Simulation summary

1. monoclinic CoCu3 in C2/m, (010) surface plane, thickness t = 4.9 Å: HISS calculated band-gap energy 0.00 eV
2. ilmenite-type zinc metastannate, Se dopant on a Sn site, 1 in every 8 substituted: HSE06 hybrid DFT substitution energy 4.51 eV